Relaxed structures from a DFT study of these cases:
- an O vacancy with added NH near the interface of amorphous HfO2 on amorphous In2O3
- an O vacancy near the interface of amorphous HfO2 on amorphous In2O3

They can include metastable forms and reference structures, such as a clean host or a free molecule. Learned potentials proposed many of the starting structures, and made any amorphous part.

A periodic cell (HHf40In52NO157, charge +6), relaxed in r2SCAN:
251
Lattice="11 0 0 0 11 0 0 0 26.2338" pbc="T T T"
Hf 7.713 8.153 0.21
O 5.813 9.49 0.247
Hf 5.508 5.508 0.258
O 9.514 7.189 0.298
O 10.916 4.59 0.442
O 1.036 0.842 0.531
O 3.823 6.467 0.518
In 9.8 0.221 0.637
In 1.746 5.706 0.63
O 7.699 0.884 0.738
O 2.679 3.694 0.952
O 2.77 9.71 1.085
In 0.732 2.879 1.312
In 5.687 0.362 1.363
In 4.267 8.311 1.374
O 3.755 1.303 1.559
O 6.443 7.252 1.629
O 8.629 9.376 1.666
O 9.877 2.003 1.867
In 10.692 8.364 1.869
In 7.893 2.847 1.979
O 5.543 4.617 2.024
O 1.491 7.322 2.079
In 2.1 0.172 2.413
O 6.068 2.036 2.64
In 4.166 3.092 2.646
O 0.99 4.831 2.877
O 0.148 10.236 3.036
O 8.152 4.674 3.118
O 1.332 1.981 3.243
O 5.539 10.188 3.231
In 7.387 9.176 3.279
In 6.31 6.002 3.381
O 4.243 7.481 3.392
In 10.086 5.382 3.485
O 9.981 7.491 3.721
In 2.333 6.473 3.762
In 10.284 1.462 3.883
O 8.239 1.938 4.069
O 3.493 4.516 4.138
In 6.299 0.953 4.525
O 7.031 7.588 4.494
O 2.625 10.564 4.472
O 4.297 1.982 4.641
In 1.572 3.619 4.568
O 10.407 3.501 4.787
In 4.177 9.067 4.807
In 0.718 9.574 4.965
O 7.774 10.368 4.958
In 8.137 3.692 5.225
O 6.274 5.008 5.315
O 2.191 8.08 5.284
O 9.121 5.545 5.629
O 1.334 5.606 5.554
In 8.845 7.574 5.566
O 10.687 0.486 5.675
In 4.7 3.68 5.806
In 3.135 0.883 6.072
O 6.639 2.444 6.179
O 5.04 10.709 6.204
O 1.833 2.616 6.402
O 10.261 8.904 6.465
In 8.935 10.64 6.598
O 4.537 7.901 6.663
In 10.749 4.88 6.752
In 5.956 6.325 6.929
In 2.551 6.758 6.976
O 7.44 7.851 7.169
O 4.127 5.182 7.277
In 0.318 1.629 7.474
O 9.77 3.126 7.509
O 4.147 2.314 7.563
O 1.829 10.933 7.571
In 5.971 1.328 7.788
In 5.696 9.329 7.793
O 1.423 5.011 8.143
O 7.386 10.766 8.092
O 10.088 0.141 8.367
O 9.776 6.049 8.367
In 0.28 9.345 8.441
In 2.906 3.687 8.51
O 1.482 7.688 8.535
O 7.162 5.185 8.577
In 8.142 7.197 9.048
O 4.683 10.871 9.072
In 8.878 3.933 9.183
O 5.95 7.835 9.287
O 1.474 2.244 9.38
In 2.648 0.416 9.486
O 6.484 2.314 9.594
In 0.501 6.084 9.625
O 9.425 8.815 9.697
In 8.688 10.961 9.945
In 5.968 4.3 9.986
O 4.005 4.405 10.26
O 1.181 10.164 10.283
O 10.25 4.597 10.539
O 9.244 2.02 10.572
In 5.466 0.916 10.805
O 3.215 7.628 10.822
O 6.835 10.368 11.023
In 0.301 2.843 11.091
In 6.076 8.437 11.194
O 7.742 7.185 11.348
O 3.502 1.042 11.363
O 0.303 7.199 11.372
O 7.369 4.415 11.516
O 1.58 4.721 11.486
In 1.512 8.848 11.728
In 9.504 8.278 11.825
N 3.872 7.599 11.864
O 9.127 10.36 12.02
In 3.448 4.748 12.243
In 8.356 2.77 12.382
O 6.556 1.504 12.564
O 0.838 1.535 12.739
In 0.116 5.546 12.807
O 3.325 8.192 12.859
H 5.925 2.115 13.022
O 10.204 3.714 13.012
In 7.744 5.778 13.067
In 2.921 1.933 13.163
O 4.607 3.266 13.205
O 5.827 8.938 13.191
In 7.32 10.457 13.279
O 9.477 6.857 13.446
O 0.257 9.014 13.351
In 10.419 10.915 13.536
O 9.197 1.588 13.968
O 3.976 5.791 13.993
O 1.766 3.75 14.128
O 7.317 3.745 14.249
Hf 0.16 2.638 14.616
O 6.399 6.269 14.576
O 8.923 9.449 14.605
O 3.632 0.814 14.671
O 0.759 6.291 14.663
Hf 4.89 7.97 14.819
Hf 5.384 4.294 14.923
O 6.973 0.381 15.122
O 0.507 0.544 15.188
Hf 10.548 7.982 15.179
Hf 2.418 5.43 15.48
In 2.26 10.491 15.547
Hf 8.029 2.235 15.641
O 9.739 3.593 15.691
O 1.421 8.594 15.706
O 6.512 8.49 15.808
O 4.168 9.608 15.803
O 3.643 3.829 15.956
Hf 5.066 0.61 16.19
O 5.971 2.563 16.203
O 9.206 6.458 16.198
O 3.516 7.052 16.215
Hf 8.164 10.037 16.505
O 9.196 0.827 16.573
O 0.946 2.42 16.615
Hf 7.267 6.815 16.621
O 5.84 5.271 16.746
O 10.106 9.256 16.849
Hf 9.446 4.691 17.331
O 1.728 5.021 17.292
Hf 0.117 0.772 17.478
O 3.677 1.074 17.53
O 8.102 3.179 17.518
Hf 2.352 8.165 17.54
O 6.321 10.681 17.46
Hf 2.614 3.102 17.672
O 1.623 10.315 17.677
O 7.92 8.329 17.814
Hf 6.33 3.926 18.105
O 0.582 7.365 18.059
O 7.745 5.573 18.313
O 4.478 3.318 18.552
O 10.661 4.412 18.793
O 8.554 10.366 18.769
O 1.551 1.62 18.945
Hf 9.965 8.583 18.865
O 10.109 1.577 19.038
O 3.263 9.086 19.115
Hf 6.626 9.646 19.145
O 3.019 6.575 19.182
O 5.864 7.806 19.311
Hf 3.007 0.126 19.388
Hf 1.175 5.78 19.401
O 2.21 3.915 19.596
O 9.041 7.226 19.948
O 5.033 10.692 19.906
O 6.136 4.463 20.104
Hf 0.283 2.892 20.172
O 10.583 9.922 20.203
Hf 7.153 6.397 20.3
Hf 8.969 0.586 20.43
Hf 4.16 3.568 20.544
Hf 4.029 7.667 20.467
O 7.24 1.786 20.566
O 0.491 7.416 20.582
O 3.7 1.634 20.78
O 7.264 10.207 21.03
O 0.326 4.87 21.163
O 1.986 10.69 21.174
O 9.628 2.448 21.35
O 8.483 5.091 21.261
O 5.45 6.693 21.492
Hf 5.696 0.73 21.577
Hf 0.874 9.07 21.735
Hf 7.498 3.463 21.843
O 3.26 4.741 21.886
Hf 9.917 6.501 21.865
O 1.149 2.429 21.964
O 7.803 7.536 22.021
O 2.783 8.011 21.985
O 5.416 2.8 22.149
O 9.361 0.087 22.358
O 10.021 8.497 22.62
O 4.281 10.878 22.705
Hf 2.516 1.023 22.802
Hf 8.079 9.534 22.89
Hf 1.363 4.405 23.007
O 6.471 4.8 23.121
O 0.685 6.43 23.151
Hf 10.261 1.733 23.306
Hf 6.481 6.809 23.423
O 6.809 0.32 23.46
O 8.258 2.795 23.53
Hf 4.458 4.393 23.58
O 6.176 8.837 23.623
O 3.019 2.816 23.745
O 0.844 0.541 23.793
O 1.169 8.993 23.81
O 9.249 6.25 23.906
O 10.822 3.604 24.006
O 4.585 6.42 24.014
Hf 2.618 7.28 24.012
O 2.539 5.201 24.449
Hf 5.024 10.279 24.538
Hf 10.473 7.853 24.698
O 3.152 0.438 24.835
O 8.588 8.997 24.792
O 3.515 8.904 24.904
O 9.356 1.071 25.007
Hf 7.433 1.753 25.088
In 9.4 4.67 25.272
O 6.913 6.543 25.426
O 5.487 1.123 25.542
O 4.989 3.873 25.466
Hf 1.771 10.114 25.519
O 1.257 7.301 25.587
In 3.548 2.258 25.834
O 7.836 3.567 26.158
O 10.877 9.498 26.217

A periodic cell (HHf40In52NO157, charge +6), relaxed in r2SCAN:
251
Lattice="11 0 0 0 11 0 0 0 26.2338" pbc="T T T"
O 10.885 9.52 0.008
Hf 5.362 5.505 0.149
O 9.514 7.224 0.316
Hf 7.726 8.235 0.262
O 5.821 9.525 0.251
O 1.076 0.864 0.538
O 10.901 4.612 0.476
In 9.792 0.238 0.624
O 3.758 6.547 0.563
O 7.699 0.908 0.737
In 1.689 5.761 0.756
O 2.691 3.737 0.948
O 2.776 9.732 1.121
In 0.756 2.896 1.322
In 5.706 0.392 1.381
In 4.313 8.368 1.419
O 3.775 1.337 1.57
O 8.661 9.453 1.711
O 9.916 1.998 1.851
O 6.553 7.516 1.855
In 10.661 8.439 1.93
In 7.937 2.836 1.957
O 5.529 4.707 1.954
O 1.412 7.364 2.181
In 2.133 0.204 2.443
O 6.09 2.094 2.636
In 4.197 3.132 2.654
O 1.023 4.848 2.894
O 8.218 4.657 3.073
O 0.18 10.285 3.108
O 1.362 2.009 3.258
In 6.461 5.962 3.322
In 7.377 9.069 3.332
O 5.577 10.214 3.255
O 4.209 7.534 3.395
In 10.124 5.4 3.508
O 9.855 7.501 3.7
In 2.354 6.504 3.813
In 10.321 1.419 3.874
O 8.281 1.905 4.022
O 3.509 4.525 4.159
In 6.356 0.942 4.51
O 2.66 10.602 4.51
O 4.337 1.983 4.637
In 1.59 3.628 4.608
O 7.003 7.493 4.65
O 10.432 3.473 4.79
In 4.188 9.098 4.804
In 0.782 9.627 5.041
O 7.827 10.319 4.975
In 8.217 3.646 5.217
O 6.349 4.929 5.232
O 2.208 8.094 5.33
O 9.157 5.531 5.616
O 1.351 5.6 5.586
In 8.934 7.576 5.631
O 10.716 0.515 5.718
In 4.767 3.685 5.793
In 3.203 0.892 6.12
O 6.737 2.409 6.156
O 5.099 10.733 6.219
O 1.87 2.623 6.465
O 10.349 8.919 6.499
O 4.584 7.94 6.601
In 8.99 10.607 6.631
In 6.062 6.432 6.668
In 10.751 4.914 6.828
In 2.634 6.744 7.002
O 7.513 7.925 7.193
O 4.263 5.22 7.27
In 0.344 1.607 7.517
O 4.249 2.327 7.489
O 9.809 3.139 7.58
O 1.9 10.924 7.64
In 6.056 1.341 7.775
In 5.74 9.358 7.752
O 7.447 10.776 8.111
O 1.485 5.004 8.169
O 9.97 6.349 8.233
O 10.166 0.117 8.422
In 2.865 3.564 8.397
O 7.319 5.237 8.52
In 0.387 9.3 8.53
O 1.663 7.682 8.599
In 8.223 7.194 9.025
O 4.743 10.99 9.12
O 5.883 7.884 9.217
In 8.758 3.681 9.284
O 1.466 2.164 9.419
O 6.675 2.475 9.489
In 2.674 0.354 9.616
In 0.538 6.108 9.615
O 9.514 8.848 9.686
In 5.939 4.48 9.78
In 8.744 10.957 9.969
O 4.066 3.913 10.136
O 1.389 9.947 10.44
O 10.186 4.631 10.467
O 9.252 1.997 10.667
In 5.505 1.173 10.766
In 6.073 8.691 11.037
O 6.866 10.589 11.021
In 0.285 2.799 11.112
O 7.756 7.371 11.197
O 3.186 6.901 11.251
N 4.388 7.093 11.427
O 0.416 7.194 11.404
O 3.563 1.118 11.454
O 7.317 4.435 11.45
O 1.503 4.583 11.475
O 5.035 6.067 11.803
In 9.624 8.319 11.768
In 3.409 4.5 12.008
In 1.823 8.685 11.97
O 9.155 10.354 12.039
In 8.313 2.858 12.462
O 6.53 1.597 12.59
In 10.956 5.514 12.686
O 0.859 1.448 12.795
In 7.538 5.999 12.816
O 10.222 3.628 12.986
H 5.951 2.188 13.115
O 5.922 8.927 13.091
In 2.94 1.742 13.342
O 4.465 3.321 13.322
O 9.364 6.867 13.345
In 7.32 10.511 13.285
O 0.272 8.95 13.438
O 3.196 8.797 13.495
In 10.427 10.855 13.585
O 9.195 1.566 14
O 1.717 3.614 14.141
O 7.209 3.685 14.301
O 3.833 6.022 14.498
O 6.323 6.269 14.467
Hf 0.102 2.524 14.634
O 0.575 6.144 14.583
Hf 4.819 7.957 14.576
O 8.859 9.486 14.6
O 3.721 0.452 14.778
Hf 5.307 4.362 14.973
O 6.935 0.48 15.14
In 2.265 9.889 15.094
O 0.667 0.365 15.222
Hf 10.414 7.895 15.153
Hf 2.188 5.208 15.35
Hf 8.023 2.273 15.675
O 9.723 3.612 15.695
O 6.427 8.543 15.691
O 3.576 3.704 15.94
O 1.26 8.246 15.896
O 9.104 6.482 16.158
O 3.758 8.64 16.246
Hf 5.037 0.839 16.297
O 5.946 2.658 16.322
Hf 8.089 10.076 16.481
O 9.229 0.83 16.551
O 0.913 2.414 16.591
Hf 7.158 6.893 16.554
O 5.716 5.385 16.76
O 10.002 9.223 16.824
Hf 9.399 4.741 17.326
O 1.764 5.098 17.26
Hf 0.174 0.716 17.445
O 6.182 10.664 17.405
O 8.071 3.236 17.549
O 3.638 1.131 17.628
Hf 2.567 3.11 17.701
Hf 2.281 8.291 17.737
O 7.778 8.359 17.798
O 1.571 10.224 17.84
Hf 6.296 4.028 18.125
O 0.473 7.39 18.238
O 7.681 5.645 18.284
O 4.432 3.422 18.555
O 8.44 10.405 18.736
O 10.638 4.431 18.773
Hf 9.848 8.611 18.834
O 1.519 1.634 18.935
O 10.115 1.52 19.025
Hf 6.522 9.687 19.146
O 2.96 6.625 19.181
O 5.795 7.85 19.436
O 3.226 9.106 19.388
Hf 2.959 0.147 19.465
Hf 1.108 5.817 19.466
O 2.152 3.934 19.605
O 9.042 7.211 19.948
O 5.015 10.842 19.86
O 6.108 4.509 20.118
Hf 0.235 2.892 20.163
O 10.488 9.871 20.222
Hf 7.13 6.44 20.33
Hf 8.931 0.59 20.406
Hf 4.107 3.59 20.543
O 7.206 1.802 20.558
Hf 3.989 7.582 20.597
O 3.611 1.674 20.83
O 0.535 7.365 20.775
O 7.204 10.212 21.029
O 0.269 4.866 21.196
O 1.896 10.729 21.223
O 9.576 2.466 21.317
O 8.443 5.119 21.284
Hf 5.668 0.76 21.585
O 5.471 6.667 21.612
Hf 7.48 3.47 21.836
Hf 0.833 9.084 21.792
O 3.244 4.819 21.851
Hf 9.875 6.52 21.916
O 1.081 2.439 21.978
O 7.806 7.574 22.025
O 5.387 2.833 22.131
O 2.777 7.984 22.116
O 9.33 0.103 22.339
O 10.003 8.518 22.677
O 4.254 10.871 22.693
Hf 2.482 1.04 22.82
Hf 8.052 9.555 22.901
Hf 1.308 4.415 23.035
O 6.49 4.774 23.189
Hf 10.229 1.738 23.291
O 0.508 6.369 23.315
O 6.777 0.312 23.452
O 8.235 2.752 23.496
Hf 4.444 4.418 23.544
Hf 6.619 6.767 23.522
O 2.978 2.85 23.724
O 6.187 8.801 23.67
O 0.812 0.547 23.814
O 9.027 6.29 23.935
O 1.165 8.979 23.864
O 10.774 3.609 24.033
Hf 2.647 7.299 24.122
O 4.683 6.378 24.191
O 2.56 5.228 24.4
Hf 5.034 10.285 24.531
Hf 10.461 7.866 24.745
O 3.146 0.452 24.826
O 8.583 9.044 24.818
O 9.334 1.065 24.994
O 3.533 8.924 24.959
Hf 7.419 1.771 25.087
In 9.391 4.716 25.302
O 4.961 3.825 25.42
O 5.484 1.119 25.542
O 6.878 6.584 25.601
O 1.257 7.312 25.646
Hf 1.775 10.137 25.559
In 3.525 2.258 25.838
O 7.853 3.556 26.135

A periodic cell (HHf40In52NO157, charge +5, net moment 1 μB), relaxed in r2SCAN:
251
Lattice="11 0 0 0 11 0 0 0 26.2338" pbc="T T T"
O 10.867 9.512 0.003
Hf 7.706 8.172 0.224
Hf 5.528 5.507 0.283
O 9.512 7.185 0.289
O 5.816 9.497 0.251
O 10.946 4.601 0.438
O 3.841 6.472 0.507
In 9.811 0.248 0.632
O 1.048 0.849 0.563
In 1.769 5.712 0.595
O 7.707 0.895 0.743
O 2.691 3.701 0.977
O 2.762 9.697 1.116
In 5.698 0.362 1.378
In 0.744 2.909 1.38
In 4.283 8.31 1.376
O 3.759 1.296 1.574
O 6.453 7.236 1.626
O 8.644 9.371 1.679
O 9.899 2.005 1.885
In 10.709 8.36 1.884
In 7.909 2.844 1.991
O 5.54 4.623 2.054
O 1.482 7.266 2.09
In 2.109 0.173 2.445
O 6.074 2.04 2.638
In 4.169 3.084 2.676
O 0.976 4.766 2.915
O 8.18 4.672 3.119
O 0.171 10.22 3.071
O 5.585 10.178 3.238
O 1.343 1.966 3.293
In 7.453 9.192 3.332
In 6.344 6.012 3.391
O 4.259 7.461 3.374
In 10.109 5.377 3.542
O 10.017 7.489 3.74
In 2.341 6.434 3.773
In 10.289 1.426 3.913
O 8.249 1.926 4.035
O 3.478 4.51 4.171
In 6.318 0.95 4.529
O 7.105 7.576 4.502
O 2.652 10.55 4.505
O 4.306 1.981 4.637
In 1.561 3.595 4.642
In 4.197 9.043 4.788
O 10.402 3.443 4.854
In 0.76 9.554 5.002
O 7.838 10.395 4.986
In 8.163 3.678 5.215
O 6.297 5.025 5.316
O 2.22 8.034 5.269
O 9.143 5.521 5.627
O 1.306 5.572 5.59
In 8.927 7.556 5.612
O 10.727 0.476 5.714
In 4.739 3.694 5.802
In 3.183 0.853 6.12
O 6.684 2.454 6.145
O 5.088 10.71 6.169
O 1.853 2.578 6.474
O 10.347 8.889 6.496
O 4.583 7.908 6.605
In 9.008 10.584 6.649
In 10.713 4.866 6.853
In 6.008 6.369 6.924
In 2.594 6.707 6.975
O 7.506 7.915 7.152
O 4.18 5.186 7.323
In 0.331 1.59 7.537
O 4.231 2.31 7.458
O 9.764 3.106 7.627
In 5.741 9.382 7.725
O 1.898 10.887 7.656
In 6.059 1.388 7.793
O 7.442 10.806 8.085
O 1.446 4.934 8.175
O 9.921 6.296 8.26
O 10.168 0.093 8.432
In 2.872 3.532 8.436
In 0.404 9.286 8.548
O 7.205 5.287 8.556
O 1.629 7.633 8.565
In 8.211 7.233 9.026
O 4.747 0.018 9.08
O 5.92 7.922 9.186
In 8.709 3.679 9.332
O 1.467 2.115 9.427
O 6.68 2.513 9.498
In 2.676 0.308 9.638
In 0.525 6.067 9.611
O 9.521 8.848 9.684
In 5.908 4.533 9.933
In 8.723 10.945 9.969
O 4.076 3.741 10.182
O 10.195 4.588 10.465
O 1.429 9.864 10.452
O 9.26 1.961 10.679
In 5.498 1.181 10.756
O 6.841 10.57 10.993
In 0.29 2.784 11.104
In 6.012 8.658 11.062
O 7.749 7.392 11.195
O 7.457 4.413 11.409
O 0.4 7.157 11.386
O 3.58 1.009 11.479
O 1.5 4.548 11.483
O 3.264 6.83 11.464
N 4.53 7.075 11.719
O 5.217 5.899 11.764
In 9.631 8.309 11.771
In 3.425 4.601 11.979
In 1.891 8.558 11.968
O 9.146 10.351 12.035
In 8.342 2.833 12.471
O 6.533 1.608 12.576
In 10.948 5.497 12.685
O 0.873 1.448 12.791
In 7.505 5.995 12.79
O 10.237 3.609 12.998
H 5.964 2.196 13.113
O 5.953 8.998 13.122
In 2.957 1.78 13.305
O 4.446 3.353 13.313
O 9.35 6.847 13.338
In 7.339 10.542 13.273
O 0.262 8.925 13.39
O 3.204 8.882 13.519
In 10.466 10.853 13.536
O 9.196 1.546 14.003
O 1.708 3.618 14.163
O 7.2 3.7 14.285
O 3.835 6.041 14.52
O 6.337 6.298 14.476
Hf 4.819 7.989 14.534
Hf 0.108 2.514 14.64
O 0.585 6.172 14.57
O 8.874 9.488 14.606
O 3.715 0.52 14.789
Hf 5.295 4.394 14.952
O 6.935 0.504 15.138
Hf 10.412 7.918 15.133
In 2.276 9.947 15.086
O 0.648 0.377 15.214
Hf 2.184 5.217 15.342
Hf 8.019 2.294 15.667
O 9.727 3.622 15.688
O 6.406 8.57 15.706
O 1.251 8.301 15.868
O 3.581 3.727 15.951
O 9.105 6.508 16.152
O 3.752 8.675 16.235
Hf 5.042 0.866 16.291
O 5.946 2.681 16.321
Hf 7.148 6.919 16.534
Hf 8.098 10.096 16.472
O 9.219 0.86 16.56
O 0.912 2.413 16.601
O 5.715 5.403 16.755
O 10.023 9.285 16.833
Hf 9.4 4.765 17.307
O 1.745 5.104 17.253
Hf 0.154 0.725 17.448
O 6.192 10.698 17.41
O 8.07 3.263 17.538
O 3.649 1.157 17.638
Hf 2.568 3.13 17.703
Hf 2.276 8.329 17.694
O 7.807 8.386 17.781
O 1.569 10.258 17.833
Hf 6.29 4.045 18.109
O 0.466 7.402 18.191
O 7.679 5.666 18.273
O 4.429 3.448 18.568
O 8.446 10.432 18.745
O 10.63 4.449 18.766
Hf 9.858 8.631 18.819
O 1.519 1.661 18.946
O 10.113 1.549 19.034
O 2.956 6.659 19.141
Hf 6.535 9.718 19.137
O 3.238 9.149 19.336
Hf 1.105 5.84 19.43
O 5.81 7.877 19.384
Hf 2.966 0.184 19.456
O 2.157 3.968 19.607
O 9.047 7.23 19.937
O 5.021 10.857 19.877
O 6.125 4.509 20.113
Hf 0.238 2.919 20.163
O 10.496 9.903 20.209
Hf 7.144 6.45 20.289
Hf 8.937 0.612 20.415
Hf 3.99 7.635 20.528
O 7.213 1.824 20.578
Hf 4.118 3.62 20.562
O 0.528 7.399 20.719
O 3.623 1.704 20.829
O 7.211 10.236 21.034
O 0.268 4.892 21.185
O 1.902 10.762 21.22
O 9.585 2.487 21.331
O 8.444 5.138 21.275
O 5.455 6.679 21.518
Hf 5.674 0.782 21.595
Hf 7.473 3.5 21.845
Hf 0.834 9.11 21.757
O 3.23 4.81 21.895
Hf 9.893 6.531 21.891
O 1.096 2.468 21.978
O 7.792 7.587 22.011
O 2.778 8.042 22.048
O 5.388 2.847 22.148
O 9.336 0.121 22.35
O 10.003 8.531 22.647
O 4.253 10.911 22.709
Hf 2.477 1.063 22.829
Hf 8.056 9.567 22.893
Hf 1.323 4.436 23.03
O 6.459 4.807 23.168
O 0.624 6.433 23.236
Hf 10.229 1.771 23.299
Hf 6.5 6.819 23.43
O 6.785 0.342 23.471
O 8.226 2.792 23.518
Hf 4.438 4.431 23.601
O 6.162 8.852 23.629
O 0.81 0.592 23.828
O 2.988 2.858 23.757
O 1.156 9.03 23.827
O 9.179 6.287 23.909
O 10.771 3.646 24.01
O 4.584 6.45 24.016
Hf 2.62 7.316 24.04
O 2.522 5.233 24.475
Hf 5.017 10.303 24.535
Hf 10.464 7.877 24.71
O 3.137 0.459 24.849
O 8.57 9.021 24.8
O 3.515 8.931 24.929
O 9.341 1.1 25.01
Hf 7.423 1.783 25.101
In 9.395 4.738 25.315
O 6.906 6.561 25.438
O 4.979 3.884 25.475
O 5.483 1.135 25.559
O 1.265 7.362 25.616
Hf 1.767 10.126 25.554
In 3.542 2.268 25.856
O 7.832 3.597 26.171

A periodic cell (HHf40In52NO157, charge +4), relaxed in r2SCAN:
251
Lattice="11 0 0 0 11 0 0 0 26.2338" pbc="T T T"
O 10.864 9.509 -0.002
Hf 7.702 8.161 0.22
Hf 5.534 5.505 0.287
O 9.509 7.183 0.288
O 5.809 9.494 0.252
O 10.939 4.594 0.426
O 3.84 6.466 0.494
In 9.805 0.244 0.636
O 1.038 0.851 0.559
In 1.766 5.704 0.588
O 7.7 0.894 0.743
O 2.682 3.699 0.974
O 2.755 9.704 1.109
In 5.689 0.363 1.378
In 0.733 2.909 1.383
In 4.267 8.306 1.364
O 3.749 1.3 1.574
O 6.445 7.216 1.603
O 8.644 9.375 1.665
O 9.886 2.004 1.888
In 10.716 8.356 1.879
In 7.898 2.855 1.996
O 5.532 4.628 2.062
O 1.498 7.268 2.075
In 2.099 0.176 2.444
O 6.064 2.043 2.632
In 4.16 3.089 2.678
O 0.966 4.768 2.905
O 8.165 4.687 3.119
O 0.172 10.213 3.063
O 5.586 10.191 3.236
O 1.332 1.972 3.29
In 7.467 9.231 3.329
In 6.317 6.038 3.403
O 4.264 7.469 3.366
In 10.101 5.376 3.546
O 10.033 7.487 3.732
In 2.334 6.441 3.769
In 10.272 1.446 3.924
O 8.233 1.955 4.038
O 3.467 4.529 4.164
In 6.306 0.969 4.538
O 7.127 7.603 4.47
O 2.654 10.564 4.501
O 4.298 2.01 4.638
In 1.553 3.603 4.642
O 10.393 3.454 4.849
In 4.201 9.056 4.785
In 0.764 9.571 5.005
O 7.854 10.433 4.973
In 8.14 3.707 5.22
O 6.283 5.07 5.337
O 2.222 8.043 5.254
O 9.143 5.53 5.625
O 1.287 5.583 5.579
In 8.93 7.563 5.602
O 10.726 0.486 5.71
In 4.726 3.727 5.808
In 3.183 0.87 6.126
O 6.666 2.484 6.142
O 5.09 10.731 6.15
O 1.844 2.576 6.46
O 10.353 8.896 6.485
O 4.584 7.937 6.597
In 9.012 10.585 6.651
In 10.703 4.866 6.861
In 5.993 6.394 6.989
In 2.584 6.715 6.963
O 7.525 7.939 7.135
O 4.158 5.212 7.315
In 0.333 1.604 7.546
O 4.221 2.339 7.461
O 9.747 3.108 7.631
In 5.74 9.409 7.731
O 1.899 10.889 7.652
In 6.059 1.431 7.805
O 7.439 10.837 8.065
O 1.444 4.925 8.162
O 9.925 6.306 8.257
O 10.172 0.099 8.428
In 2.895 3.561 8.488
O 7.197 5.293 8.572
O 1.628 7.632 8.552
In 0.412 9.292 8.559
O 4.745 0.026 9.046
In 8.216 7.249 9.02
O 5.935 7.894 9.141
O 1.482 2.115 9.425
In 8.692 3.675 9.354
O 6.653 2.539 9.518
In 2.679 0.3 9.64
In 0.533 6.06 9.605
O 9.537 8.858 9.674
In 5.912 4.614 10.018
In 8.719 10.936 9.965
O 4.067 3.842 10.219
O 10.227 4.565 10.441
O 1.448 9.845 10.457
O 9.266 1.948 10.677
In 5.52 1.147 10.75
O 6.838 10.519 10.95
In 0.31 2.788 11.107
In 5.957 8.596 11.066
O 7.769 7.398 11.174
O 7.533 4.405 11.39
O 0.402 7.143 11.371
O 3.598 1.009 11.457
O 1.525 4.535 11.516
O 3.346 6.876 11.602
In 9.641 8.301 11.764
O 5.341 5.904 11.884
In 3.454 4.744 12.034
In 1.938 8.505 11.959
O 9.154 10.351 12.032
N 4.647 7.161 12.09
In 8.36 2.822 12.476
O 6.553 1.588 12.566
In 10.96 5.489 12.684
O 0.887 1.44 12.785
In 7.493 6 12.774
O 10.249 3.597 13
H 5.981 2.169 13.108
O 6.011 9.051 13.148
In 2.971 1.806 13.275
O 4.446 3.352 13.308
O 9.352 6.831 13.331
In 7.375 10.558 13.268
O 0.256 8.897 13.361
O 3.206 8.953 13.526
In 10.507 10.839 13.506
O 9.203 1.522 14.003
O 1.7 3.596 14.186
O 7.2 3.673 14.276
Hf 4.827 7.96 14.412
O 3.829 5.987 14.524
O 6.364 6.277 14.502
Hf 0.106 2.493 14.649
O 0.589 6.17 14.575
O 8.895 9.475 14.622
O 3.711 0.558 14.791
Hf 5.291 4.383 14.939
O 6.939 0.508 15.145
Hf 10.41 7.914 15.117
In 2.3 9.961 15.106
O 0.642 0.365 15.212
Hf 2.179 5.192 15.346
Hf 8.017 2.293 15.666
O 9.73 3.621 15.687
O 6.383 8.558 15.702
O 1.223 8.324 15.863
O 3.578 3.702 15.963
O 9.1 6.523 16.156
O 3.729 8.633 16.227
Hf 5.046 0.866 16.281
O 5.948 2.678 16.327
Hf 7.116 6.921 16.513
Hf 8.095 10.091 16.467
O 9.206 0.864 16.567
O 0.899 2.383 16.614
O 5.697 5.393 16.759
O 10.044 9.352 16.87
Hf 9.394 4.775 17.298
O 1.734 5.081 17.261
Hf 0.133 0.68 17.441
O 6.184 10.688 17.409
O 8.068 3.271 17.532
O 3.655 1.145 17.643
Hf 2.563 3.102 17.697
Hf 2.285 8.316 17.667
O 7.818 8.388 17.772
O 1.594 10.252 17.825
Hf 6.282 4.041 18.101
O 0.454 7.383 18.175
O 7.667 5.664 18.274
O 4.423 3.435 18.573
O 10.615 4.437 18.764
Hf 9.857 8.621 18.811
O 8.429 10.433 18.759
O 10.107 1.531 19.035
O 1.512 1.635 18.954
O 2.955 6.635 19.137
Hf 6.53 9.708 19.128
O 3.234 9.13 19.334
Hf 2.961 0.165 19.443
Hf 1.1 5.825 19.411
O 5.809 7.863 19.376
O 2.147 3.947 19.607
O 9.044 7.215 19.937
O 5.014 10.843 19.878
O 6.123 4.496 20.115
Hf 0.232 2.905 20.15
O 10.495 9.893 20.203
Hf 7.142 6.438 20.274
Hf 8.929 0.605 20.415
Hf 3.984 7.619 20.515
O 7.206 1.815 20.582
Hf 4.111 3.607 20.558
O 0.526 7.389 20.706
O 3.621 1.69 20.832
O 7.197 10.228 21.04
O 0.263 4.884 21.179
O 1.901 10.749 21.222
O 9.579 2.48 21.33
O 8.437 5.131 21.28
O 5.454 6.668 21.51
Hf 5.666 0.772 21.589
Hf 0.832 9.096 21.746
Hf 7.465 3.493 21.844
O 3.225 4.801 21.892
Hf 9.892 6.523 21.879
O 1.089 2.457 21.975
O 7.787 7.584 22.009
O 2.777 8.031 22.042
O 5.382 2.838 22.151
O 9.332 0.113 22.352
O 10.001 8.523 22.641
O 4.249 10.902 22.711
Hf 2.473 1.055 22.822
Hf 8.05 9.558 22.888
Hf 1.32 4.43 23.018
O 6.452 4.799 23.171
O 0.627 6.429 23.224
Hf 10.226 1.765 23.294
Hf 6.489 6.814 23.416
O 6.782 0.335 23.479
O 8.224 2.79 23.521
Hf 4.433 4.425 23.599
O 6.156 8.846 23.632
O 0.808 0.587 23.83
O 2.982 2.852 23.753
O 1.152 9.024 23.821
O 9.186 6.279 23.905
O 10.77 3.639 24.003
O 4.573 6.447 24.002
Hf 2.614 7.309 24.032
O 2.515 5.226 24.47
Hf 5.014 10.299 24.537
Hf 10.46 7.87 24.703
O 3.134 0.458 24.848
O 8.567 9.013 24.797
O 3.508 8.927 24.927
O 9.339 1.098 25.011
Hf 7.42 1.776 25.099
In 9.388 4.725 25.303
O 6.904 6.555 25.423
O 4.971 3.884 25.476
Hf 1.759 10.128 25.544
O 5.476 1.134 25.56
O 1.256 7.351 25.609
In 3.535 2.268 25.855
O 7.823 3.597 26.171
